With r2SCAN+rVV10, we obtain for At3NSr3 (space group No. 12) a ΔEf of -1.43 eV/atom.
With DFT-r2SCAN, we obtain for BiPd8Sn2 (space group No. 12) a ΔEf of -0.39 eV/atom.
Calculations on LiO6RuSr2 (space group No. 14) with DFT-r2SCAN yield a ΔEf of -2.07 eV/atom.
Calculations on Ga3Ir2Mg2 (space group No. 12) with DFT-r2SCAN yield a ΔEf of -0.50 eV/atom.
Calculations on NaSbSr (space group No. 189) with r2SCAN+rVV10 yield a ΔEf of -1.03 eV/atom.
With r2SCAN+rVV10, we obtain for ordered Na0.5Li0.5PbBr3 (space group No. 146) a ΔEf of -1.31 eV/atom.
With DFT-r2SCAN, we obtain for FeMg14Zn (space group No. 187) a ΔEf of 0.07 eV/atom.
With DFT-r2SCAN, we obtain for Al2Cu3Lu (space group No. 65) a ΔEf of -0.42 eV/atom.